Ti2NbZn3 (P4/mmm), (110)-oriented surface, 6.0-Å-thick slab; r2SCAN; surface energy: 2.00 J/m2
SnTeS4 (Pmn21), Bi substituting for Te, 1 in 4; SevenNet-0+D3(BJ) (machine-learned potential); substitution energy: -0.77 eV
Ba2TeH2 (I4/mmm); PBEsol; shear modulus (Hill average): 18.08 GPa; Young's modulus (Hill average): 45.97 GPa; elastic constant C11: 72.97 GPa; elastic constant C12: 15.86 GPa; elastic constant C13: 22.59 GPa
Sc2PBi (R3m); LDA; density of states within about 0.2 eV of the Fermi level: 0.808 states/eV per atom; mean Fermi velocity: 3.039 10⁵ m/s
NaSr3Sb2H (Immm), (100) surface, 11.8 Å film; BEEF-vdW (remark: doubtful: it includes the strain energy of another functional's geometry); surface energy: 0.85 J/m2
C14 Laves phase TaCo2, arsenic at the cobalt position (site 2 of 2), site fraction 1/24; PET-OMat-S (machine-learned potential); substitution energy: -0.47 eV
Li2AgBiCl6 (R3), neutral chlorine-site vacancy (site 1 of 2), supercell size: 30 atoms, reference: pure elements; PBEsol; formation energy: 2.89 eV
A15 V3Pd (Pm-3n), Au substituting for Pd, 1 in 8; HSE06; density of states within about 0.4 eV of the Fermi level: 0.897 states/eV per atom
CrNi8 (I4/mmm), manganese at the nickel position (next to 1 Cr and 11 Ni), site fraction 1/24; PBEsol (remark: doubtful); lattice constant a: 7.362 Å; lattice constant c: 3.469 Å; mean distance from the doped site to its 12 nearest neighbours: 2.460 Å; change in volume per atom: 0.635 %
Pd (Fm-3m); optB88-vdW; density of states within about 0.4 eV of the Fermi level: 1.868 states/eV per atom
La4GaSn3 (Pmm2), Pb substituting for Ga, 1 in 4; HISS; density of states within about 0.4 eV of the Fermi level: 0.611 states/eV per atom
Pd5InGe (P4/mmm), lithium at the palladium position (12-fold site), site fraction 1/20; PBEsol; substitution energy: -0.46 eV